According to r2SCAN+U+rVV10, Br<sub>6</sub>Mn<sub>2</sub>Tl (P-31m) has a NN Mn–Br separation of 2.60 Å and a NN Tl–Br separation of 2.84 Å. At the r²SCAN level, Sc2Cr2Ge2C (C2/m) shows a NN Cr–C separation of 1.89 Å, a NN Sc–C separation of 2.44 Å and a NN Cr–Ge separation of 2.45 Å. According to r²SCAN, SrPtAl (P213) has a NN Pt–Al separation of 2.44 Å and a NN Sr–Pt separation of 3.11 Å. At the r²SCAN level, orthorhombic CaHfO<sub>3</sub> shows a NN Hf–O separation of 2.08 Å and a NN Ca–O separation of 2.33 Å. At the r²SCAN level, La2Mg16Ag (R3m) shows a NN Mg–Ag separation of 2.90 Å, a closest Mg–Mg contact distance of 2.95 Å, a NN La–Ag separation of 3.46 Å and a NN La–Mg separation of 3.62 Å. According to r²SCAN, Mo3Cr3C (Fd-3m) has a NN Mo–C separation of 2.13 Å and a closest Cr–Cr contact distance of 2.42 Å. According to r²SCAN, InNb<sub>4</sub>Pd (Cmmm) has a closest Nb–Nb contact distance of 2.80 Å and a NN Pd–In separation of 2.80 Å. According to r2SCAN+rVV10, C<sub>22</sub>H<sub>24</sub>O<sub>6</sub>S<sub>2</sub> (P-1) has a NN C–H separation of 1.08 Å, a NN C–O separation of 1.21 Å, a closest C–C contact distance of 1.39 Å and a NN C–S separation of 1.81 Å. At the r2SCAN+U+rVV10 level, Br<sub>8</sub>FeTl<sub>5</sub> (I-4) shows a NN Fe–Br separation of 2.37 Å and a NN Tl–Br separation of 3.07 Å. At the r2SCAN+rVV10 level, BrErI<sub>2</sub> (C2/m) shows a NN Er–Br separation of 2.77 Å and a NN Er–I separation of 2.99 Å. According to r²SCAN, Co4AuSe8 (F-43m) has a NN Co–Se separation of 2.36 Å and a NN Au–Se separation of 2.47 Å. According to r2SCAN+rVV10, Ba6SbP3 (P21/m) has a NN Ba–P separation of 3.12 Å and a NN Ba–Sb separation of 3.56 Å. According to r²SCAN, Mg<sub>3</sub>Zr<sub>2</sub> (R-3m) has a closest Zr–Zr contact distance of 3.08 Å and a closest Mg–Mg contact distance of 3.19 Å. According to r²SCAN, La2Pd2Ga (C2/m) has a NN Pd–Ga separation of 2.55 Å and a NN La–Pd separation of 3.05 Å. According to r²SCAN, O<sub>8</sub>P<sub>2</sub>Zn<sub>3</sub> (P2<sub>1</sub>/c) has a NN P–O separation of 1.53 Å and a NN Zn–O separation of 1.99 Å. According to r²SCAN, BrF<sub>6</sub>K<sub>3</sub> (P2<sub>1</sub>/c) has a NN Br–F separation of 1.91 Å and a NN K–F separation of 2.52 Å.